DFT results

At the PBE level, BaAuIn (Pnma) shows a mean atomic volume of 29.6 Å³/atom.

At the r2SCAN level, LiAlS2 (R-3m) shows a density ρ of 2.56 g/cm^3, a formation energy ΔEcp relative to the most competing phases of 71 meV per atom and an atomisation energy per atom of 4.17 eV atom⁻¹.

At the r²SCAN+rVV10 level, NaMg2Zn2Sb3 (R-3m) shows a net magnetic moment μ of 0.00 μB per atom.

At the r2SCAN level, scheelite-type NaTcO4 (I41/a) shows a compression modulus of 32 GPa.

According to r2SCAN, the Mg-Ni-Zn compound Mg2NiZn (C2/m) has a mean atomic volume of 16.3 Å³/atom.

At the r²SCAN+rVV10 level, Cs2InSbCl6 (Fm-3m) shows a density ρ of 3.51 g/cm^3, a formation energy ΔEcp relative to the most competing phases of 147 meV per atom and an atomisation energy per atom of 3.10 eV atom⁻¹.

At the r2SCAN level, the vanadium antimonide V3Sb2 (C2/m) (spin-unpolarized) shows a ΔHf of -0.22 eV atom⁻¹.

According to r²SCAN+rVV10, AlHSe (Pbca) has a density ρ of 3.07 g/cm^3 and an atomisation energy per atom of 3.47 eV atom⁻¹.

According to r2SCAN, the indium tungsten oxide In6W5O24 (P2) has a density ρ of 7.67 g/cm^3 and an atomisation energy per atom of 5.54 eV atom⁻¹.

According to PBE, the lithium cobalt hydride Li3CoH6 (R-3) has a mean atomic volume of 7.7 Å³/atom.

At the HSE06 level, La2YO4F (R-3m) shows a net magnetic moment μ of 0.00 μB per atom.

According to r2SCAN, the K-Pt-Cu-Ag compound KPt3CuAg (P6/mmm) has a ΔHf of -0.13 eV atom⁻¹.

According to r²SCAN+rVV10, Cs2NbVBr6 (P-3m1) has a net magnetic moment μ of 0.00 μB per atom.

According to r2SCAN, the lithium zirconium selenide LiZrSe2 (P-3m1) has a density ρ of 5.26 g/cm^3, an atomisation energy per atom of 4.63 eV atom⁻¹ and a DOS at EF of 0.40 per eV per atom.

At the PBE level, the lanthanum nickel boride LaNi2B3 (C2/m) shows a ΔHf of -0.43 eV atom⁻¹.

At the PBE level, Te (Pm-3m) shows a net magnetic moment μ of 0.00 μB per atom.